DFT results

Formula	Symmetry	Case	Theory	Remark	Result
In$_{2}$SnTeO$_{8}$	Cmmm	Al$_{Sn}$, 1/4 substitution	DFT (r2SCAN)	-	substitutional energy -1.0 eV
CuGa2PSe2	I-4m2	-	DFT (PBEsol)	-	atomic volume 21 Å³/atom
strontium gallium silicide (SrGaSi)	I4$_{1}$md	neutral V$_{Sr}$, 30-site supercell	hybrid DFT (HSE06)	-	N(E) within ~0.4 eV of E$_{F}$ 0.278 states/eV per atom
Ca$_{5}$Se$_{4}$Te	I4/m	(001) face, 11.9 Å slab	DFT (r2SCAN)	-	ionization energy 5.0 eV
vanadium antimonide (V$_{5}$Sb$_{4}$)	I4/m	-	DFT (PBEsol)	-	theoretical band gap 0.0 eV
indium copper oxide (InCu$_{3}$O$_{2}$)	Ibam	-	DFT (PBEsol)	-	E$_{f}$ -0.4 eV per atom
barium titanium nickel arsenide (BaTiNiAs$_{2}$)	-	(100)-oriented slab, thickness ~12 Å, Zr replacing the outermost Ti atoms	DFT (r2SCAN)	-	theoretical band gap 0.0 eV
PtAuAg2	P-6m2	(11-20) surface, 4.2 Å film	EAM (force field)	-	specific surface energy 1.5 J/m2
cobalt tin germanide (Co$_{2}$SnGe)	P2$_{1}$/c	(010) face, 9.4 Å slab	DFT (r2SCAN)	-	mean NN distance 2.359 Å; film thickness (nucleus to nucleus) 8.564 Å; smallest interatomic separation 2.259 Å
MgBe2Zn2S5	R3m	-	DFT (PBEsol)	without LO-TO splitting	highest-frequency Γ mode without LO–TO splitting 610 cm-1
Ca2GaAl2	C2/m	(010) surface, 6.7 Å film	DFT (PBEsol)	-	work function φ 3.5 eV
Cd$_{2}$SnGeAs$_{4}$	I$\bar{4}$2m	(100) face, 14.7 Å slab	HISS	-	theoretical smallest valence-to-conduction band gap at the same k-point 0.557 eV